crystal, space group, case, functional, remark, result
amorphous In-Ga-Zn oxide (In:Ga:Zn = 1:3:6), -, "O atom (bonded to 1 Ga and 2 Zn at 1.81 to 1.89 Å), defect-free, quenched sample 4", LAK on r²SCAN geometries, such values missed their lab check; a learned potential made the glass, ¹⁷O C_Q 4.64 MHz
"aminated monoclinic HfO2 (001), bearing 3.8 bridging NH2 per nm² and 3.8 bridging OH per nm²", -, "etch step *Hf + *OH + HBr(g) → *Hf-Br + H2O(g) (HBr turning OH into H2O), surface unit cell of 1.06 nm²", r²SCAN+rVV10, "other bonds change too; the surface is metastable, as it has a lower form", "ΔE_ZPE for the reaction, from isolated reactants to isolated products 0.04 eV"
reactant complex of the gas-phase reaction Ru(C2H5)Cp(CO)2 + Si(O)(OSiH3)3 → Ru(CH3CH)Cp(CO)2 + Si(OH)(OSiH3)3, -, "doublet; second reactant: a molecular model of a non-bridging oxygen, which is an Si-O radical; surface modeled: silica", ωB97X-D3(BJ), -, entropy relative to the separated reactants at 298 K and 1 bar -219.1 J/(mol K); length of the additional Ru-O bond between the two reactants 2.14 Å; Ru-O Mayer bond order (extra bond between the reactants) 0.44; q_Hirshfeld (first reactant fragment) 0.51 e; excess of spin-up over spin-down electrons on the first reactant's atoms 0.92
AlMo3, "Pm-3n, No. 223", "free-standing [111] NW (diameter 0.42 nm), 8 atoms/cell, cell formula Al2Mo6", RPBE on rescaled r²SCAN geometries, not checked against measurements; partly reconstructed from the ideal cut, formation energy per atom relative to the parent bulk crystal at 0 K 2.239 eV/atom; surface excess energy based on nominal area at 0 K 2.47 J/m2